Simulation summary

## clean Cu(111) vs. amorphous SiO$_2$ with 4.1 OH/nm², initial uptake of HfCl4 after the inhibitor CF3COOH (100 Pa; a layer with a one-molecule gap in each cell wherever it stays), precursor pressure at the surface 10 Pa
transition-state theory on r2SCAN+rVV10 (no better than guessing on published processes) results
remark: this method missed its lab check on sticking probabilities; first steps on ideal surfaces, not a film's selectivity; one patch of a glass that a learned potential made; the slab has a lower form; this approach missed its lab check on selectivity; uptake on Cu(111) is rough
log10 of the uptake rate on Cu(111) over that on SiO2 (150 °C): -0.1